Simulation summary

compound & symmetry & functional & bulk elastic modulus [GPa] \\
\hline
LuYSi2O7 & C2 & DFT-r2SCAN & 153 \\
KBaTaS4 & P2_1/m & r2SCAN+rVV10 & 20 \\
Sr4Hf3O10 & I4/mmm & DFT-r2SCAN & 153 \\
Ca2BN2 & I4/mmm & DFT-r2SCAN & 63 \\
BaLaPd4In2 & P-6m2 & DFT-r2SCAN & 63 \\
RbPu2Br6 & P-31m & r2SCAN+rVV10 & 14 \\
HfCuB & Cmcm & DFT-r2SCAN & 187 \\
RuAl2 & I4/mmm & DFT-r2SCAN & 185 \\
YAg2Ga2 & I4/mmm & DFT-r2SCAN & 91 \\
CaIr2SiAs & P4/nmm & DFT-r2SCAN & 159 \\
Cu2Ag3 & P4/nmm & DFT-r2SCAN & 118 \\
Ca2Zn5Ga & Cmcm & DFT-r2SCAN & 59 \\
MnFeSe2 & P-4m2 & r2SCAN+rVV10 & 24 \\
Mn5Al & C2/m & DFT-r2SCAN & 74 \\
KTlCl4 & I4_1/a & r2SCAN+rVV10 & 18 \\
Sr2CaZn3 & P4/mmm & DFT-r2SCAN & 30 \\
MnPd2O6 & P-31m & r2SCAN+rVV10 & 81 \\
ordered Zr0.75Ti0.25Ru & Pmmm & DFT-r2SCAN & 198 \\
Y2ZrInO & P4/mmm & DFT-r2SCAN & 95 \\
Rb3Sc(OH)6 & R-3c & DFT-r2SCAN & 27 \\
α-Sm2S3 & Pnma & DFT-r2SCAN & 83 \\
Y2Ru2Si & C2/c & DFT-r2SCAN & 121 \\
NdCrOS2 & C2/m & DFT-r2SCAN & 116 \\
CuAlO(AsO4) & P21/c & DFT-r2SCAN & 73 \\